Simulation summary

[HSE06 hybrid DFT] 3C-SiC (space group F-43m), Ga on Si's site, in its lowest form at each charge (remark: not checked against measurements): lowest principal value of the force dipole tensor at defect charge q = 0 (positive when it dilates the crystal) = 2.2 eV, median of the three elastic dipole tensor eigenvalues for the defect with charge 0 (positive when the crystal tends to expand) = 8.8 eV, P_1 in the 0 charge state (elastic dipole principal values ordered P_1 ≥ P_2 ≥ P_3, positive for dilatation of the crystal) = 8.8 eV